Computed values

PBEsol predicts that triclinic CdAuCuGeS3Te (P1) has a formation energy of -0.3 eV per atom. r2SCAN+D3(BJ) predicts that NSe2O (P-1) (remark: doubtful: two programs disagree under rVV10) has a volume of 19 Å³ per atom. optB88-vdW predicts that HfSe3 (P21/m) (+2.25% shear strain between [100] and [010]) has a lowest optical phonon at the zone centre (negative if imaginary) of 45.68 cm⁻¹. r2SCAN+rVV10 predicts that rhombohedral OsThH6 (R-3m) (+3% biaxial strain parallel to (10-10)) has a volume of 9 Å³ per atom. PET-OMat-S (machine-learned potential) predicts that rhombohedral Ga5In2P3As4 (R3m) has a shear modulus (Hill average) of 36.11 GPa, a Young's modulus (Hill average) of 90.36 GPa, an elastic constant C11 of 113.3 GPa, an elastic constant C12 of 36.71 GPa, an elastic constant C13 of 29.32 GPa and an elastic constant C33 of 127.1 GPa. r²SCAN predicts that trigonal SnNa2As2 (P-3m1) has a formation energy of -0.2 eV per atom. r²SCAN gives trigonal Cd2MgSe3 (P-3m1) (remark: without LO-TO splitting) a highest zone-center phonon of 266 cm⁻¹. TASK gives orthorhombic NaLaPbSeTe2 (Cmcm) a hole mass (harmonic mean over directions) of 0.687 m_e. r²SCAN gives rhombohedral GaScF6 (R-3) a lowest optical phonon at the zone centre (negative if imaginary) of 102.6 cm⁻¹, a mean electronic relative permittivity of 2.201, a long-wavelength refractive index (mean over directions) of 1.484 and a birefringence (extraordinary less ordinary index) of 0.009. r²SCAN predicts that Ba2TlAlO5 (Imma) (remark: without LO-TO splitting) has a highest zone-center phonon of 779 cm⁻¹. PET-OMat-S (machine-learned potential) predicts that VP4 (C2/m) has a bulk modulus of 103 GPa. PBEsol gives NiAs-type barium monoxide (initial space group P63/mmc) a density of 6.412 g/cm³, a mean distance to the nearest neighbour of 2.711 Å, a lattice constant a of 3.745 Å, a lattice constant c of 6.537 Å and a shortest distance from Ba to another atom of 2.711 Å. Experimentally, BaO (rock salt, Fm-3m) has a density of 5.992 g/cm³ (298 K, X-ray density).